Simulation summary

DD-PBE0 on HSE06 geometries run on wurtzite aluminum nitride in P63mc, no. 186, As dopant on a N site (As_N), charge +1, spin 1/2, about C3v symmetry, nucleus: Al with 3 N at 1.85 to 1.88 Å and 1 As at 2.27 Å, 2.27 Å from the atom with the most spin, mean of 3 alike (remark: the isotropic part lacks core polarization) finished: isotropic hyperfine parameter a for ²⁷Al = -10.7 MHz, ²⁷Al dipolar hyperfine coupling b (A∥ = a_iso + 2b) = 1.80 MHz
DD-PBE0 on HSE06 geometries run on θ-Al2O3 in C2/m, F on O's site, charge 0, spin 1/2, on the O site with 3 Al at a mean 1.79 Å, about Cs symmetry, nucleus: Al with 3 O at 1.75 to 1.81 Å and 1 F at 1.97 Å, with the most spin, mean of 2 alike (remark: this charge is never the stable one; the isotropic part lacks core polarization) finished: isotropic hyperfine parameter a for ²⁷Al = 525 MHz, ²⁷Al dipolar hyperfine coupling b (A∥ = a_iso + 2b) = 27.8 MHz